First-principles data

neutral Ta atom interacting with a neutral Pb atom in vacuum, most stable electronic state found, E = 0 for the dissociated atoms by scalar-relativistic PBE0 (remark: not checked against measurements; lacks spin-orbit coupling, which matters here) -> interaction energy (1.2 Å apart) 143.9 eV, interaction energy (1.3 Å apart) 95.01 eV, interaction energy (1.4 Å apart) 62.96 eV, interaction energy (1.5 Å apart) 41.69 eV, interaction energy (1.6 Å apart) 27.47 eV, interaction energy (1.8 Å apart) 11.15 eV
neutral La atom interacting with a neutral Re atom in vacuum, most stable electronic state found, E = 0 for the dissociated atoms by scalar-relativistic MP2 (remark: not checked against measurements) -> interaction energy (0.4 Å apart) 8854.9 eV, interaction energy (0.8 Å apart) 822.7 eV, interaction energy (0.9 Å apart) 504.8 eV
neutral Re atom interacting with a neutral Os atom in vacuum, most stable electronic state found, E = 0 for the dissociated atoms by scalar-relativistic r²SCAN (remark: not checked against measurements) -> interaction energy (1 Å apart) 283.8 eV